When HgNa2Se2 (Ibam) is calculated with r²SCAN, the high-frequency dielectric constant is 5.75. When CdLi2O2 (P-4m2) is calculated with r²SCAN+D4, the E_form is -1.7 eV atom⁻¹. We ran r²SCAN on MgAu2 (I4/mmm) and found that its E_form is -0.5 eV atom⁻¹. When Cl6PoTe2Zr (P2) is calculated with HSE06+D3, the computed band gap is 2.0 eV. We ran r²SCAN+rVV10 on As2ClO4Y (Amm2) and found that its pressure dependence of the mean index of refraction d⟨n⟩/dP is 17.23 10⁻³ per GPa, its maximum stress-optic coefficient is 24.03 per TPa, its maximum acousto-optic figure of merit M2 for longitudinal waves is 16.46 10⁻¹⁵ s³/kg and its largest Brillouin scattering figure of merit n⁷p²/ρv is 734 10⁻⁹ m² s/kg. We ran r²SCAN+rVV10 on Sr3Sc2O5Te (P4/mmm) and found that its total magnetic moment per atom is 0.0 μ_B/atom. We ran the Bethe-Salpeter equation (on r²SCAN's bands) on F10H4K3Rh (P1) and found that its E(S1) − E(T1) is 595.8 meV, its BSE binding energy of the lowest singlet exciton is 5.002 eV and its energy difference ΔE between the first non-dark singlet state and the lowest singlet state is 4201 meV. When Cs2Sn3S6 (C2/m) is calculated with r²SCAN, the atomic volume is 30 Å³ per atom. When CsAg2PS4 (Ama2) is calculated with r²SCAN+rVV10, the atomic volume is 25 Å³ per atom. When FO4SSb (P21/m) is calculated with r²SCAN+rVV10, the theoretical density is 3.65 g/cm³, the energy above the convex hull of competing phases is 35 meV/atom and the E_coh is 4.20 eV atom⁻¹. We ran HSE06 on Bi(C2O4)(OH) (Pnma) (remark: without LO-TO splitting) and found that its top zone-centre optical mode is 3742 cm^-1. When defect chalcopyrite Ga2Te4Zn is calculated with DD-r²SCANH with spin-orbit coupling, the computed band gap is 1.6 eV. Experimentally, Ga2Te4Zn (I-4) has a band gap of 1.35 eV (defect chalcopyrite, 298 K, structure assignment uncertain). When Ba3N (P63/mcm) is calculated with r²SCAN+D3, from the optical spectrum, the ωp,intra is 2.59 eV. When Be7FNbO9 (P2) is calculated with at 0 K, LDA, the largest linear electro-optic coefficient at constant strain is 71.48 pm/V, the maximum clamped electro-optic figure of merit n³r is 695.0 pm/V and the maximum clamped n³r/ε (ε along the applied field) is 20.34 pm/V. We ran HSE06 on KBrCl4 (I4/mcm) and found that its computed Eg (direct) is 3.23 eV. We ran r²SCAN on ZnI2·H2O (P21) (window: 120 400) and found that its phonon frequency ω of the strongest Raman-active mode with 120 < ω < 400 cm⁻¹ is 141 cm^-1, its scattering efficiency S of the strongest band at Raman shifts from 120 to 400 cm⁻¹ is 117.9 10⁻⁹ per cm and steradian, its total Raman scattering efficiency in the 120–400 cm⁻¹ range (excluding LO modes) is 356.3 10⁻⁹ per cm and steradian, its fraction of the full spectrum's integrated Raman intensity due to the strongest line from 120 to 400 cm⁻¹ is 14 % and its maximum zone-center phonon frequency without the nonanalytic correction is 3638 cm^-1.